{"compound": "model 3 of the SiO2/Si(001) interface", "system": "Si atom (bonded to 3 O at 1.61 to 1.64 Å and 1 Si at 2.40 Å; 1.2 Å from the defect's centre; 3.3 Å into the amorphous SiO2 from the interface) at an O vacancy (charge 0; 2.7 Å into the amorphous SiO2 from the interface) in a stack", "method": "HSE", "remark": "one small model of the interface", "q_Si (IAO, ground state) [e]": 1.40}